We ran r2SCAN on orthorhombic TcIrGa4 intermetallic (F222) and found that its E_form is -0.4 eV per atom.
When rhombohedral Bi2Sb2Te3 (R-3m) is calculated with PBE, the E_form is -0.2 eV per atom.
We ran r2SCAN+rVV10 on tetragonal Cu2ZnI4 (copper zinc iodide) (P-42m) and found that its E_form is -0.4 eV per atom.
We ran r2SCAN on W2Mn3B5 (Amm2) and found that its E_form is -0.4 eV per atom.